Computed values

ordered Cd0.5Zn0.5Cl2 (Pc) by r2SCAN+rVV10 → net magnetic moment 0.00 μB per atom
Cs2KYBr6 (P2_1/c) by HSE → calculated band gap 5.36 eV
KBiO2 (I4/mcm) by r2SCAN+rVV10 → net magnetic moment 0.00 μB per atom
Na2Se2 (P63/mmc) by r2SCAN+rVV10 → calculated band gap 0.82 eV
KCu4Se4 (Cmmm) by GGA-PBEsol → rise of pressure for each kelvin at fixed volume and 300 K by PBEsol 1.46 MPa/K
Ce4ZrO10 (R-3m) by r²SCAN → bulk modulus 200 GPa
Mg4FeO5 (Cm) by r2SCAN+U → formation energy -2.69 eV per atom
Cs2TlLaI6 (Fm-3m) by HSEsol → calculated least direct gap 3.62 eV, calculated band gap with spin-orbit coupling 3.33 eV, density 4.30 g/cm³, energy above competing phases 56 meV/atom